Simulation summary

## ZrHf<sub>2</sub>S<sub>6</sub>, nanosheet
optB86b-vdW results
EA: 5.33 eV

## BiSbTe<sub>3</sub>, nanosheet, +1.5% biaxial strain in its plane
HSE06@PBE results
remark: doubtful
EA: 4.29 eV

## GaTe, nanosheet, +1% uniaxial strain in its plane, at right angles to a shortest lattice vector
HSE06@PBE results
EA: 3.19 eV

## CuAlTe<sub>2</sub>, nanosheet, +1.5% uniaxial strain in its plane, at right angles to a shortest lattice vector
HSEsol results
EA: 3.27 eV

## TiSSe, sheet, on the lattice of SnSSe
LDA results
remark: doubtful
EA: 5.55 eV

## BiPSeTe<sub>2</sub>, nanosheet
PBE results
EA: 4.46 eV

## Sn<sub>2</sub>Ge<sub>2</sub>P<sub>2</sub>IBr, nanosheet, -1.5% biaxial strain in its plane
r²SCAN results
remark: doubtful
EA: 4.19 eV

## AuCl, nanosheet
PBE0@PBE results
EA: 2.75 eV

## ordered Sn<sub>0.5</sub>Ge<sub>0.5</sub>S<sub>2</sub>, nanosheet, +2% uniaxial strain in its plane, at right angles to a shortest lattice vector
LDA results
EA: 5.99 eV

## MoS<sub>2</sub>, nanosheet
PBE results
EA: 4.27 eV

## CrCl<sub>3</sub>, nanosheet, +3% biaxial strain in its plane
LDA results
EA: 5.20 eV

## Sb<sub>2</sub>SeTe<sub>2</sub>, nanosheet, +2.4% biaxial strain in its plane
LDA results
remark: doubtful
EA: 4.73 eV

## HfZrSiGeTe8, sheet, +1% uniaxial strain along a shortest lattice vector
optB88-vdW results
EA: 3.48 eV

## Sn<sub>2</sub>SO, nanosheet, -1% biaxial strain in its plane
SCAN results
remark: doubtful
EA: 3.57 eV

## VS<sub>2</sub>, nanosheet
PBEsol+U results
EA: 5.67 eV

## SiP, nanosheet, on the lattice of GeP
PBE results
EA: 4.09 eV

## TiSnF<sub>8</sub>, nanosheet
HSEsol results
EA: 6.42 eV

## Al<sub>5</sub>Ga<sub>3</sub>Te<sub>4</sub>Se<sub>4</sub>, nanosheet, -0.8% biaxial strain in its plane
PBEsol results
remark: doubtful
EA: 3.89 eV

## ordered As<sub>2</sub>Se<sub>1.5</sub>S<sub>1.5</sub>, nanosheet, +2% uniaxial strain along a shortest lattice vector
PBE0@PBE results
remark: doubtful
EA: 3.01 eV

## MoSeTe, nanosheet
PBEsol results
remark: doubtful
EA: 3.52 eV

## PbSnS<sub>2</sub>, nanosheet, +1.5% biaxial strain in its plane
PBE results
remark: doubtful
EA: 3.36 eV

## MoTe<sub>4</sub>Br, nanosheet, +1% uniaxial strain in its plane, at right angles to a shortest lattice vector
HSE06@PBE results
EA: 3.76 eV

## BiAsSeTe<sub>2</sub>, nanosheet
LDA results
EA: 4.49 eV

## PtTe2, sheet
PBE results
EA: 4.04 eV